Calculated properties

BaLa2Ir (R3m) by MACE-MPA-0 (machine-learned potential) → atomic volume 41 Å3/atom
NbPt2Ni (I-4m2) by LDA → atomic volume 14 Å3/atom
ordered Mo0.75W0.25 (Pm-3n) by TM → atomic volume 16 Å3/atom
CdK2S4Sn (I-4) by r2SCAN+D3(BJ)-ATM → atomic volume 28 Å3/atom
Sn3SeS5 (P3m1), +0.75% biaxial strain in the (0001) plane by PET-MAD-S 1.6+D3(BJ) (machine-learned potential) → atomic volume 24 Å3/atom
Mg2Ta2Ti (I4/mmm) by WC → atomic volume 18 Å3/atom
HfNSnZr (P-6m2) by LAK → atomic volume 18 Å3/atom
Hf3Fe2Ni (P4/mmm), +2% uniaxial strain along [100] by WC → atomic volume 15 Å3/atom
ScHfMo4 (F-43m), at 10 GPa by TM → atomic volume 17 Å3/atom
Fe2LuSi2 (I4/mmm) by GGA-PBEsol → atomic volume 14 Å3/atom
Pt3AuAl8 (Pm-3m) by LAK → atomic volume 18 Å3/atom
Nb6Ti2Zr (Fmmm) by HSE → atomic volume 18 Å3/atom
C3Hf2Ta (I4/mmm) by GGA-PBEsol → atomic volume 12 Å3/atom
La6Zr3O2 (I4/mmm) by r2SCAN+rVV10 → atomic volume 28 Å3/atom
KO4Rb2V (I-42m), at 2.5 GPa by GGA-PBEsol → atomic volume 19 Å3/atom
Sc2AuIn (P4/mmm), at 1 GPa by revTPSS → atomic volume 20 Å3/atom
Ti3W3Al2C4 (P3m1) by GGA-PBEsol → atomic volume 12 Å3/atom
GaKS3SeSn (P1) by r²SCAN → atomic volume 29 Å3/atom
AlClS (C2/m) by r2SCAN+rVV10 → atomic volume 24 Å3/atom
BiCl6Fr (R-3) by GGA-PBEsol → atomic volume 31 Å3/atom
AlInZn (P4/nmm) by optPBE-vdW → atomic volume 20 Å3/atom
Al2As2InP (I-4m2) by GGA-PBEsol → atomic volume 24 Å3/atom
ordered Si0.5Sn0.5 (P-6m2), +1.6% equibiaxial strain in (0001) by SOGGA11 → atomic volume 28 Å3/atom
SiTe2 (Ibam), -0.75% equibiaxial strain in (001) by HSE06+D3(BJ) → atomic volume 31 Å3/atom